Simulation summary

We ran optB88-vdW//r2SCAN+rVV10 on tetrakis(tert-butoxo)hafnium adsorbed on a full inhibitor layer of 3-hexyne (bound by hexyne → C6H9* + ½ H2; 3.2 per nm²), less one molecule per cell, on clean ruthenium (0001) surface (A = 1.57 nm² per cell) (remark: not checked against measurements) and found that its adsorption energy for molecular (undissociated) adsorption, negative if favorable is -1.12 eV.

When TaCl5 adsorbed on a full inhibitor layer of (dimethylamino)trimethylsilane (bound by SiMe3(NMe2) → SiC5H14N* + ½ H2; 2.0 per nm²) on clean molybdenum (110) surface (A = 1.54 nm² per cell) is calculated with optB88-vdW//r2SCAN+rVV10 (remark: not checked against measurements), the adsorption energy for molecular (undissociated) adsorption, negative if favorable is -1.00 eV.

We ran rev-vdW-DF2//r2SCAN+rVV10 on bis(tert-butylimido)bis(dimethylamido)molybdenum adsorbed on a full inhibitor layer of acetylacetone (enol) (bound by Hacac → C5H7O2* + ½ H2; 3.4 per nm²), less one molecule per cell, on pristine (100) surface of TiN (A = 1.78 nm² per cell) (remark: not checked against measurements) and found that its adsorption energy for molecular (undissociated) adsorption, negative if favorable is -0.56 eV.

When (1-ethyl-1,4-cyclohexadiene)(ethylbenzene)ruthenium adsorbed on amorphous HfO<sub>2</sub> surface bearing 6.7 OH groups per nm² (A = 1.19 nm² per cell) is calculated with r2SCAN+rVV10 (remark: not checked against measurements; crowded by its periodic images; one patch of a glass that a learned potential made), the adsorption energy for molecular (undissociated) adsorption, negative if favorable is -1.39 eV.

When (cyclopentadienyl)tris(dimethylamido)hafnium adsorbed on a full inhibitor layer of 2,2,6,6-tetramethyl-3,5-heptanedione (enol) (bound by Hthd + OH* → C11H19O2* + H2O; 1.4 per nm²) on amorphous SiO2 with 4.1 OH per nm² (1.45 nm² cell) is calculated with rev-vdW-DF2//r2SCAN+rVV10 (remark: not checked against measurements; one patch of a glass that a learned potential made; the reference layer relaxed to a lower form; the slab has a lower form), the adsorption energy for molecular (undissociated) adsorption, negative if favorable is -0.79 eV.

When H2 adsorbed on a full inhibitor layer of ethanol (bound by EtOH → C2H5O* + ½ H2; 4.7 per nm²) on clean copper (111) surface (A = 1.48 nm² per cell) is calculated with r2SCAN+rVV10 (remark: this method missed its lab check on layers' densities and losses), the adsorption energy for molecular (undissociated) adsorption, negative if favorable is -0.02 eV.

When tricarbonyl(trimethylenemethane)ruthenium adsorbed on a full inhibitor layer of methanesulfonic acid (bound by MeSO3H + NH2* → CH3SO3* + NH3; 3.4 per nm²) on amorphous Si3N4 with 4.3 NH2 and 4.3 NH per nm² (1.16 nm² cell) is calculated with ωB97M-V//r2SCAN+rVV10 (remark: not checked against measurements; one patch of a glass that a learned potential made; the slab has a lower form), the adsorption energy for molecular (undissociated) adsorption, negative if favorable is -0.74 eV.

When MoCl5 adsorbed on a full inhibitor layer of (dimethylamino)trimethylsilane (bound by SiMe3(NMe2) + H* → SiC3H9* + C2H7N; 2.7 per nm²) on amorphous Al<sub>2</sub>O<sub>3</sub> surface bearing 7.2 OH groups per nm² (A = 1.11 nm² per cell) is calculated with optB88-vdW//r2SCAN+rVV10 (remark: not checked against measurements; one patch of a glass that a learned potential made; the slab has a lower form), the adsorption energy for molecular (undissociated) adsorption, negative if favorable is -0.88 eV.

We ran optB88-vdW//r2SCAN+rVV10 on bis(cyclopentadienyl)dihydridomolybdenum adsorbed on a full inhibitor layer of (dimethylamino)trimethylsilane (bound by SiMe3(NMe2) → SiC5H14N* + ½ H2; 2.0 per nm²), less one molecule per cell, on clean tungsten (110) surface (A = 1.48 nm² per cell) (remark: not checked against measurements) and found that its adsorption energy for molecular (undissociated) adsorption, negative if favorable is -3.75 eV.

We ran ωB97M-V//r2SCAN+rVV10 on bis(ethylcyclopentadienyl)ruthenium adsorbed on a full inhibitor layer of aniline (bound by aniline + OH* → C6H6N* + H2O; 3.9 per nm²) on amorphous Ta<sub>2</sub>O<sub>5</sub> surface bearing 4.7 OH groups per nm² (A = 1.27 nm² per cell) (remark: not checked against measurements; one patch of a glass that a learned potential made; the slab has a lower form) and found that its adsorption energy for molecular (undissociated) adsorption, negative if favorable is -0.87 eV.